IrNbZn (P-62m, No. 189) | r2SCAN | field gradient Vzz (Nb): -4.47 ×10²¹ V/m² | field gradient's asymmetry (Nb): 0.46 | quadrupole coupling size (Nb): 34.6 MHz | highest NQR line (Nb): 5.66 MHz | field gradient Vzz (Zn): 3.12 ×10²¹ V/m² | field gradient's asymmetry (Zn): 0.67
Fe4Pd5Rh (C2/m, No. 12) | r2SCAN | field gradient Vzz (Rh): -0.92 ×10²¹ V/m² | field gradient's asymmetry (Rh): 0.74
Ag2Ca3Zn (P4/mmm, No. 123) | r2SCAN | field gradient Vzz (Ag): -1.98 ×10²¹ V/m² | field gradient's asymmetry (Ag): 0.00 | field gradient Vzz (Zn): 0.74 ×10²¹ V/m² | field gradient's asymmetry (Zn): 0.00 | quadrupole coupling size (Zn): 2.18 MHz | highest NQR line (Zn): 0.654 MHz
Nb4PdTa5 (P4/mmm, No. 123) | r2SCAN | field gradient Vzz (Pd): -8.16 ×10²¹ V/m² | field gradient's asymmetry (Pd): 0.00 | quadrupole coupling size (Pd): 130 MHz | highest NQR line (Pd): 39.0 MHz
Ca3In2Ni4 (C2/m, No. 12) | r2SCAN | field gradient Vzz (In): 18.9 ×10²¹ V/m² | field gradient's asymmetry (In): 0.14 | quadrupole coupling size (In): 352 MHz | highest NQR line (In): 58.6 MHz
Ag2AlBaS4 (I222, No. 23) | r2SCAN | field gradient Vzz (Ag): -8.56 ×10²¹ V/m² | field gradient's asymmetry (Ag): 0.98 | field gradient Vzz (Ba): -3.20 ×10²¹ V/m² | field gradient's asymmetry (Ba): 0.20 | quadrupole coupling size (Ba): 18.3 MHz | highest NQR line (Ba): 9.19 MHz
O8P2Rb2Zr (P-3, No. 147) | r2SCAN | field gradient Vzz (Rb): -2.69 ×10²¹ V/m² | field gradient's asymmetry (Rb): 0.00 | quadrupole coupling size (Rb): 8.68 MHz | highest NQR line (Rb): 4.34 MHz | field gradient Vzz (Zr): 1.32 ×10²¹ V/m² | field gradient's asymmetry (Zr): 0.00
CdHfNa2O4 (P2/m, No. 10) | r2SCAN | field gradient Vzz (Cd): 11.6 ×10²¹ V/m² | field gradient's asymmetry (Cd): 0.18 | field gradient Vzz (Hf): 20.3 ×10²¹ V/m² | field gradient's asymmetry (Hf): 0.69 | quadrupole coupling size (Hf): 1654 MHz | highest NQR line (Hf): 337 MHz